| Formula | System | Functional | Remark | Result |
|---|---|---|---|---|
| the reaction CH3CH2CH3* → CH3CHCH3* + H* on Si-terminated C49-TiSi2(021) (axes a < c < b) | - | harmonic transition-state theory on r²SCAN+rVV10//rev-vdW-DF2 | the same calculation in rev-vdW-DF2 missed its lab check on barriers | 200 °C forward rate constant, log10(k/s⁻¹) -1.3; 300 °C forward rate constant, log10(k/s⁻¹) 1.0; 400 °C forward rate constant, log10(k/s⁻¹) 2.7; lg(k_rev/s⁻¹) at 300 °C, site-normalised, unit coverages -2.7; log10 of the fraction of gas-phase collisions with the surface that lead to reaction at 300 °C -11.7 |
| monoclinic HfO₂ | ruthenium-for-hafnium substitution, charge 0, spin 1, about C1 symmetry, nucleus: O with 3 Hf at 2.15 to 2.28 Å and 1 Ru at 2.19 Å, 2.19 Å from the atom with the most spin | HSE06 hybrid DFT | - | isotropic ¹⁷O HFCC -4.80 MHz; anisotropic part b of the ¹⁷O hyperfine interaction (A∥ = a_iso + 2b) -2.03 MHz; eQV_zz/h at the ¹⁷O nucleus -2.79 MHz; η 0.26; Voronoi atomic spin population ρ 0.025 electrons; N_s↑ − N_s↓ in the atom's PAW sphere 0.001 electrons |
| magnesium-doped ZnO, hexagonal BN-like polymorph with planarity enforced, 16.7% cation-site doping | on a wurtzite-phase (0001) template at -3% epitaxial strain, single quasirandom Zn₄₀Mg₈O₄₈ supercell | DFT (PBEsol) | not checked against measurements | a 3.139 Å; lattice constant c 5.540 Å |
| gas-phase reaction Al(iPr-amd)(CH3)2 → Al(CH3CH(CH3)NC(CH3)NCHCH3)(CH3)2 + CH3 | iPr-amd: N,N'-diisopropylacetamidinate | a collision-limit estimate on ωB97M(2)//PBE0-D3(BJ) with Lindemann falloff | not checked against measurements | log10(k_max / s⁻¹) at 300 °C in 100 Pa N₂, with k_max an upper bound on the rate constant -10.6 |
| gas-phase reaction B(NEtMe)3 + H2O → B(NEtMe)2(OH) + HNEtMe | - | transition-state theory on ωB97M(2)//PBE0-D3(BJ) | not checked against measurements; the barrier from the reactants' complex may be much higher | log10 of the pseudo-first-order rate constant in s⁻¹ at 100 Pa of co-reactant and 200 °C -9.2; log10 of the pseudo-first-order rate constant in s⁻¹ at 100 Pa of co-reactant and 300 °C -7.1; log10 of the pseudo-first-order rate constant in s⁻¹ at 100 Pa of co-reactant and 400 °C -5.7 |
| oxygen vacancy (V_O) in the vicinity of the Al₂O₃/Al₀.₂₅Ga₀.₇₅N(0001) interface | interface 1: amorphous Al₂O₃ on the (0001) Ga-terminated face of Al₀.₂₅Ga₀.₇₅N, site 1.1 Å into the Al₂O₃, bonded to 2 Al + 1 Ga | r2SCAN meta-GGA | one site in one model; a lower structure may be missing; the same calculation in HSE06 missed its lab check | Fermi level position above the Al₀.₂₅Ga₀.₇₅N VBM where the stable charge state changes between +2 and 0 1.96 eV |
| the Σ51 (772)[1-10] symmetric tilt grain boundary in bcc W | - | r2SCAN meta-GGA | not checked against measurements | work of decohesion to relaxed, pristine free surfaces 4.86 J m-2; bulk cleavage energy on the grain boundary planes 7.56 J m-2 |
| BF(ads) → B(ads) + F(ads) on Mo(110) with 23.2 B atoms per nm² preadsorbed | simulation cell of 1.12 nm² in the surface plane | rev-vdW-DF2 | this method missed its lab check on clean surfaces' barriers; the barrier may be too high, as the path starts above the reactants' lowest state | forward barrier E_a,fwd, referenced to the adsorbed reactant 1.36 eV; activation barrier for the back reaction starting from separately adsorbed products 1.42 eV; transition-state energy relative to that on the clean surface, both referenced to the gas phase -0.42 eV |
| α-cristobalite SiO₂(101) with 4.9 Q3 silanols (single Si-OH) per nm² | reaction Ru(chd)(CO)3 → Ru(chd)(CO)2* + CO (neutral ligand's displacement; chd = 1,3-cyclohexadiene), 1.63 nm² slab cell | HSE06-D3(BJ)//r²SCAN+rVV10 | not checked against measurements | forward reaction barrier from the adsorbed state 1.58 eV; apparent activation energy (TS relative to the separated reactants) 0.87 eV; backward barrier from the adsorbed products 0.23 eV; energetic span δE, max(E_j − E_i) with state j after state i, desorption included 1.58 eV |
| pristine (100) surface of TiN | reaction [C5H4N]* + Ru(tmm)(CO)3 → [C5H4N]Ru(tmm)(CO)2* + CO (Ru(tmm)(CO)3 = tricarbonyl(trimethylenemethane)ruthenium) at a full inhibitor layer of pyridine (bound by pyridine → C5H4N* + ½ H2; 4.5 per nm²), lateral cell area: 1.78 nm² | optB88-vdW//r²SCAN+rVV10 | not checked against measurements; from a constrained structure, not a true saddle; its electronic state is in doubt | transition-state energy relative to the adsorbed state 6.84 eV |
| dissociation step *Al(CH₃)₃Br → *Al(CH₃)₂Br + *CH₃ on the (111) facet of Al₃Sc terminated by both Al and Sc | - | optB88-vdW//rev-vdW-DF2 | this method puts whole depositions too far uphill; an adsorbate has partly split | reaction energy at infinite separation of the adsorbed species -0.45 eV |
| one Cr atom on free-standing 1L 1H-MoS₂ with a 21.8°-misoriented 5-7 tilt boundary with Mo-Mo bonds | - | HSE06+rVV10 on r²SCAN+rVV10 geometries | not checked against measurements; assumes that the spin changes freely; leaving the opening costs more | cross-layer diffusion barrier starting at the landing site 1.06 eV |